{"formula": "AlZn₁₁Zr", "sg": "C2/m, No. 12", "xc": "r²SCAN", "electrons per atom (filled shells, Zr 4d)": 3.8, "band centre from the Fermi level (filled shells, Zr 4d) [eV]": -2.00, "electrons per atom (filled shells, Zn 3d)": 10, "band centre from the Fermi level (filled shells, Zn 3d) [eV]": -8.08, "electrons per atom (filled shells, Al 3p)": 3.6, "band centre from the Fermi level (filled shells, Al 3p) [eV]": -4.47}
{"formula": "Sn₂In₃NiCa₃", "sg": "P6̄2m, No. 189", "xc": "r²SCAN", "electrons per atom (filled shells, Sn 5s)": 1.5, "band centre from the Fermi level (filled shells, Sn 5s) [eV]": -7.22, "electrons per atom (filled shells, Sn 5p)": 3.5, "band centre from the Fermi level (filled shells, Sn 5p) [eV]": -1.93}
{"formula": "HgLaO₂Cl", "sg": "P2₁/m, No. 11", "xc": "r²SCAN", "electrons per atom (filled shells, La 5d)": 1.1, "band centre from the valence band top (filled shells, La 5d) [eV]": -2.25, "electrons per atom (filled shells, La 4f)": 0.2, "band centre from the valence band top (filled shells, La 4f) [eV]": -1.27, "electrons per atom (filled shells, Hg 5d)": 9.7, "band centre from the valence band top (filled shells, Hg 5d) [eV]": -5.58}
{"formula": "CuPO₄", "sg": "C2/c, No. 15", "xc": "r²SCAN", "electrons per atom (filled shells, Cu 3d)": 9.0, "band centre from the valence band top (filled shells, Cu 3d) [eV]": -2.69, "electrons per atom (filled shells, P 3p)": 1.0, "band centre from the valence band top (filled shells, P 3p) [eV]": -5.25, "electrons per atom (filled shells, O 2p)": 5.0, "band centre from the valence band top (filled shells, O 2p) [eV]": -3.10}
{"formula": "Mg2Ti3VS8", "sg": "Cm", "xc": "r²SCAN", "electrons per atom (filled shells, Ti 3d)": 2.6, "band centre from the Fermi level (filled shells, Ti 3d) [eV]": -3.08, "electrons per atom (filled shells, V 3d)": 3.7, "band centre from the Fermi level (filled shells, V 3d) [eV]": -1.63, "electrons per atom (filled shells, S 3p)": 4.9, "band centre from the Fermi level (filled shells, S 3p) [eV]": -3.79}
{"formula": "Tl4Nb2S11", "sg": "P-1", "xc": "r²SCAN+rVV10", "electrons per atom (filled shells, Tl 6s)": 1.9, "band centre from the valence band top (filled shells, Tl 6s) [eV]": -4.21, "electrons per atom (filled shells, Tl 6p)": 0.9, "electrons per atom (filled shells, Nb 4d)": 3.9, "electrons per atom (filled shells, S 3p)": 4.3, "band centre from the valence band top (filled shells, S 3p) [eV]": -3.04}
{"formula": "In₂Li₂Te₃Se", "sg": "C2, No. 5", "xc": "r²SCAN+rVV10", "electrons per atom (filled shells, In 5s)": 1.1, "band centre from the valence band top (filled shells, In 5s) [eV]": -5.65, "electrons per atom (filled shells, In 5p)": 1.7, "electrons per atom (filled shells, Te 5s)": 1.7, "band centre from the valence band top (filled shells, Te 5s) [eV]": -10.32, "electrons per atom (filled shells, Te 5p)": 4.6}
{"formula": "C₄H₆N₄O₂", "sg": "Cmcm, No. 63", "xc": "r²SCAN+rVV10", "electrons per atom (filled shells, N 2p)": 3.9, "band centre from the valence band top (filled shells, N 2p) [eV]": -5.07}
{"formula": "ZnPd₂Mo", "sg": "P4/mmm, No. 123", "xc": "r²SCAN", "electrons per atom (filled shells, Mo 4d)": 5.2, "band centre from the Fermi level (filled shells, Mo 4d) [eV]": -2.60, "electrons per atom (filled shells, Pd 4d)": 9.3, "band centre from the Fermi level (filled shells, Pd 4d) [eV]": -3.60, "electrons per atom (filled shells, Zn 3d)": 10, "band centre from the Fermi level (filled shells, Zn 3d) [eV]": -7.56}
{"formula": "RhCaTeO₆", "sg": "P3̄1c, No. 163", "xc": "r²SCAN", "electrons per atom (filled shells, Rh 4d)": 6.9, "band centre from the valence band top (filled shells, Rh 4d) [eV]": -3.20, "electrons per atom (filled shells, Te 5s)": 0.7, "band centre from the valence band top (filled shells, Te 5s) [eV]": -10.10, "electrons per atom (filled shells, Te 5p)": 1.2, "band centre from the valence band top (filled shells, Te 5p) [eV]": -6.24}
{"formula": "GaInYLa", "sg": "F4̄3m, No. 216", "xc": "r²SCAN", "electrons per atom (filled shells, Ga 4p)": 2.0, "band centre from the Fermi level (filled shells, Ga 4p) [eV]": -1.74}
{"formula": "PuPa₂Sr₃P₆", "sg": "C2/m, No. 12", "xc": "r²SCAN+rVV10", "electrons per atom (filled shells, P 3p)": 4.0, "band centre from the Fermi level (filled shells, P 3p) [eV]": -2.57}
{"formula": "Ir₂Ni₂Cr", "sg": "Immm, No. 71", "xc": "r²SCAN", "electrons per atom (filled shells, Cr 3d)": 5.0, "band centre from the Fermi level (filled shells, Cr 3d) [eV]": -2.33, "electrons per atom (filled shells, Ni 3d)": 8.8, "band centre from the Fermi level (filled shells, Ni 3d) [eV]": -1.92, "electrons per atom (filled shells, Ir 5d)": 7.9, "band centre from the Fermi level (filled shells, Ir 5d) [eV]": -3.56}
{"formula": "TcPb₃O₆", "sg": "Cmc2₁, No. 36", "xc": "r²SCAN+rVV10", "electrons per atom (filled shells, Pb 6s)": 1.8, "band centre from the valence band top (filled shells, Pb 6s) [eV]": -7.11, "electrons per atom (filled shells, Pb 6p)": 1.0, "band centre from the valence band top (filled shells, Pb 6p) [eV]": -4.30, "electrons per atom (filled shells, Tc 4d)": 4.5, "band centre from the valence band top (filled shells, Tc 4d) [eV]": -6.33}
{"formula": "CuCoTeO6", "sg": "Pc", "xc": "r²SCAN+U", "electrons per atom (filled shells, Cu 3d)": 8.9, "band centre from the valence band top (filled shells, Cu 3d) [eV]": -5.16, "electrons per atom (filled shells, Co 3d)": 7.0, "band centre from the valence band top (filled shells, Co 3d) [eV]": -2.73, "electrons per atom (filled shells, Te 5s)": 0.7, "band centre from the valence band top (filled shells, Te 5s) [eV]": -10.12}
{"formula": "Ti3Rh2Pt2", "sg": "C2/m", "xc": "r²SCAN", "electrons per atom (filled shells, Ti 3d)": 2.8, "band centre from the Fermi level (filled shells, Ti 3d) [eV]": -2.64, "electrons per atom (filled shells, Rh 4d)": 8.3, "band centre from the Fermi level (filled shells, Rh 4d) [eV]": -3.18, "electrons per atom (filled shells, Pt 5d)": 8.9, "band centre from the Fermi level (filled shells, Pt 5d) [eV]": -4.01}
{"formula": "Pt₅Zr", "sg": "Cmmm, No. 65", "xc": "r²SCAN", "electrons per atom (filled shells, Zr 4d)": 2.9, "band centre from the Fermi level (filled shells, Zr 4d) [eV]": -3.82, "electrons per atom (filled shells, Pt 5d)": 9.0, "band centre from the Fermi level (filled shells, Pt 5d) [eV]": -3.47}
{"formula": "RhMoTiZr", "sg": "P4mm, No. 99", "xc": "r²SCAN", "electrons per atom (filled shells, Rh 4d)": 8.3, "band centre from the Fermi level (filled shells, Rh 4d) [eV]": -2.97}
{"formula": "TaI₂Br₃", "sg": "Pmmn, No. 59", "xc": "r²SCAN+rVV10", "electrons per atom (filled shells, Ta 5d)": 3.5, "electrons per atom (filled shells, I 5p)": 5.1, "band centre from the valence band top (filled shells, I 5p) [eV]": -1.45, "electrons per atom (filled shells, Br 4p)": 5.3, "band centre from the valence band top (filled shells, Br 4p) [eV]": -2.03}
{"formula": "PbLaO₅N", "sg": "Cm, No. 8", "xc": "r²SCAN+rVV10", "electrons per atom (filled shells, La 4f)": 0.2, "band centre from the valence band top (filled shells, La 4f) [eV]": -1.42, "electrons per atom (filled shells, N 2p)": 1.8, "band centre from the valence band top (filled shells, N 2p) [eV]": -9.09, "electrons per atom (filled shells, O 2p)": 4.6, "band centre from the valence band top (filled shells, O 2p) [eV]": -2.94}
{"formula": "Bi₅TlS₈", "sg": "Cm, No. 8", "xc": "r²SCAN+rVV10", "electrons per atom (filled shells, S 3p)": 4.7, "band centre from the valence band top (filled shells, S 3p) [eV]": -2.24}
{"formula": "V₃Sr₄O₁₀", "sg": "Immm, No. 71", "xc": "r²SCAN+U", "electrons per atom (filled shells, V 3d)": 3.0, "band centre from the Fermi level (filled shells, V 3d) [eV]": -4.26, "electrons per atom (filled shells, O 2p)": 5.1, "band centre from the Fermi level (filled shells, O 2p) [eV]": -4.09}
{"formula": "RuIrSi2", "sg": "Cm", "xc": "r²SCAN", "electrons per atom (filled shells, Ru 4d)": 7.5, "band centre from the Fermi level (filled shells, Ru 4d) [eV]": -3.00, "electrons per atom (filled shells, Ir 5d)": 8.1, "band centre from the Fermi level (filled shells, Ir 5d) [eV]": -3.96, "electrons per atom (filled shells, Si 3p)": 2.6, "band centre from the Fermi level (filled shells, Si 3p) [eV]": -5.24}
{"formula": "OsNa₂Rb₂O₆", "sg": "C2/m, No. 12", "xc": "r²SCAN", "electrons per atom (filled shells, Rb 4p)": 5.9, "band centre from the valence band top (filled shells, Rb 4p) [eV]": -9.58, "electrons per atom (filled shells, Os 5d)": 4.6, "band centre from the valence band top (filled shells, Os 5d) [eV]": -5.24, "electrons per atom (filled shells, O 2p)": 4.9, "band centre from the valence band top (filled shells, O 2p) [eV]": -1.78}
{"formula": "SnAu₂Y", "sg": "P6₃/mmc, No. 194", "xc": "r²SCAN", "electrons per atom (filled shells, Sn 5p)": 3.2, "band centre from the Fermi level (filled shells, Sn 5p) [eV]": -3.02}
{"formula": "cesium 5-azidotetrazolate", "sg": "P2₁2₁2₁, No. 19", "xc": "r²SCAN", "electrons per atom (filled shells, Cs 5p)": 6.0, "band centre from the valence band top (filled shells, Cs 5p) [eV]": -6.48, "electrons per atom (filled shells, C 2p)": 2.0, "band centre from the valence band top (filled shells, C 2p) [eV]": -5.66, "electrons per atom (filled shells, N 2p)": 3.1, "band centre from the valence band top (filled shells, N 2p) [eV]": -4.02}
{"formula": "PbAg₂F₆", "sg": "P1̄, No. 2", "xc": "r²SCAN+rVV10", "electrons per atom (filled shells, Ag 4d)": 9.3, "band centre from the valence band top (filled shells, Ag 4d) [eV]": -2.51, "electrons per atom (filled shells, Pb 6s)": 1.9, "band centre from the valence band top (filled shells, Pb 6s) [eV]": -4.85, "electrons per atom (filled shells, Pb 6p)": 0.6, "band centre from the valence band top (filled shells, Pb 6p) [eV]": -3.91}
{"formula": "In₈Pd₃Ba₃", "sg": "Immm, No. 71", "xc": "r²SCAN", "electrons per atom (filled shells, In 5p)": 2.3, "band centre from the Fermi level (filled shells, In 5p) [eV]": -2.48}
{"formula": "Sc₄Ge₂N", "sg": "I4/mmm, No. 139", "xc": "r²SCAN", "electrons per atom (filled shells, Sc 3d)": 1.7, "band centre from the Fermi level (filled shells, Sc 3d) [eV]": -2.68, "electrons per atom (filled shells, Ge 4s)": 1.5, "band centre from the Fermi level (filled shells, Ge 4s) [eV]": -8.81, "electrons per atom (filled shells, Ge 4p)": 3.5, "band centre from the Fermi level (filled shells, Ge 4p) [eV]": -2.49}
{"formula": "Al₂P₂Se₆", "sg": "R3, No. 146", "xc": "r²SCAN+rVV10", "electrons per atom (filled shells, Al 3p)": 1.8, "electrons per atom (filled shells, P 3p)": 2.9, "electrons per atom (filled shells, Se 4p)": 4.4, "band centre from the valence band top (filled shells, Se 4p) [eV]": -3.56}
{"formula": "IrAuTe₂", "sg": "R3̄m, No. 166", "xc": "r²SCAN+rVV10", "electrons per atom (filled shells, Te 5p)": 4.1, "band centre from the valence band top (filled shells, Te 5p) [eV]": -4.00}
{"formula": "C₂₀H₁₂Cl₂N₂Pd", "sg": "P1̄, No. 2", "xc": "r²SCAN+rVV10", "electrons per atom (filled shells, N 2p)": 3.5, "band centre from the valence band top (filled shells, N 2p) [eV]": -5.59, "electrons per atom (filled shells, H 1s)": 0.7, "band centre from the valence band top (filled shells, H 1s) [eV]": -6.20, "electrons per atom (filled shells, Pd 4d)": 8.7, "band centre from the valence band top (filled shells, Pd 4d) [eV]": -1.60}